cubic LaZn [Pm-3m], -0.5% biaxial strain parallel to (110); PBE; electronic density of states near the Fermi level (within about 0.2 eV) 0.994 states/eV per atom; Fermi velocity averaged over the Fermi surface 4.452 10⁵ m/s
blue gold (AuIn2), uniaxial strain ε = +0.5% along [001]; PBE+D3(BJ); electronic density of states near the Fermi level (within about 0.2 eV) 0.347 states/eV per atom; Fermi velocity averaged over the Fermi surface 11.45 10⁵ m/s; energy relative to the unstrained structure 0.038 meV per atom; uniaxial stress σ (positive in tension) 0.197 GPa
TaVN2 [P-6m2]; r²SCAN; electronic density of states near the Fermi level (within about 0.2 eV) 0.064 states/eV per atom
hexagonal close-packed Os; PBE; electronic density of states near the Fermi level (within about 0.2 eV) 0.613 states/eV per atom; Fermi velocity averaged over the Fermi surface 7.734 10⁵ m/s
B2 ScCu [Pm-3m]; r²SCAN; electronic density of states near the Fermi level (within about 0.2 eV) 0.630 states/eV per atom; Fermi velocity averaged over the Fermi surface 5.390 10⁵ m/s
tetragonal CuIr [P4/mmm]; r²SCAN; electronic density of states near the Fermi level (within about 0.2 eV) 1.464 states/eV per atom; Fermi velocity averaged over the Fermi surface 3.573 10⁵ m/s; G_VRH 78.41 GPa; aggregate Young's modulus Y (VRH) 213.1 GPa; elastic stiffness constant C11 382.9 GPa; elastic stiffness constant C12 209.3 GPa
A15 Ta3Au [Pm-3n]; SCAN; electronic density of states near the Fermi level (within about 0.2 eV) 1.341 states/eV per atom
trigonal PdTe2 [P-3m1], -1.2% biaxial strain parallel to (0001); RPBE; electronic density of states near the Fermi level (within about 0.2 eV) 0.498 states/eV per atom; Fermi velocity averaged over the Fermi surface 6.184 10⁵ m/s; energy relative to the unstrained structure 2.676 meV per atom; average in-plane stress (σxx + σyy)/2 (tensile > 0) -1.287 GPa
B11 CuTi, pressurized to 4.5 GPa; PBE; electronic density of states near the Fermi level (within about 0.2 eV) 0.581 states/eV per atom; Fermi velocity averaged over the Fermi surface 3.917 10⁵ m/s
A15 IrV3 [Pm-3n]; LDA; electronic density of states near the Fermi level (within about 0.2 eV) 0.702 states/eV per atom
fcc Ca [Fm-3m], +2% biaxial strain in the (111) plane; PBE; electronic density of states near the Fermi level (within about 0.2 eV) 1.188 states/eV per atom; Fermi velocity averaged over the Fermi surface 4.237 10⁵ m/s; c-axis Drude plasma frequency 4.013 eV; directionally averaged resistivity–mean free path product 12.17 10⁻¹⁶ Ω m²; in-plane ρ0 × λ (⊥ c) 11.13 10⁻¹⁶ Ω m²; c-axis resistivity–mean free path product 14.95 10⁻¹⁶ Ω m²
rhombohedral Mg2Ni3P [R-3m]; r²SCAN; electronic density of states near the Fermi level (within about 0.2 eV) 0.488 states/eV per atom; Drude ħω_p (rms average over x, y and z) 5.012 eV; bare in-plane plasma frequency ωp,ab 3.643 eV; c-axis Drude plasma frequency 6.987 eV; directionally averaged resistivity–mean free path product 10.50 10⁻¹⁶ Ω m²; in-plane ρ0 × λ (⊥ c) 16.77 10⁻¹⁶ Ω m²